Simulation summary

TPSS gives Al8As7Sb [Pm, no. 6] (remark: doubtful) a mean electron mass of 0.30 electron masses.
GGA-PBEsol gives Nb2SnO6 [P-3m1] (at 2 GPa) (remark: doubtful) a mean electron mass of 1.55 electron masses.